DFT results

When Sr5B4TeO14 (P4/mnc) is calculated with DFT-r2SCAN, the formation enthalpy is -2.77 eV per atom.
When Zr4Sb3 (I-43d) is calculated with r2SCAN+rVV10, the energy cost of the most favourable interchange of two atoms of different species is 4.00 eV.
We ran DFT-r2SCAN on Ba7Sr8TaO4(O2)14 (P1) and found that its bulk modulus K is 67 GPa.
We ran DFT-PBEsol on the PtBa2Sb2(112) surface (C2/m) and found that its workfunction is 3.58 eV.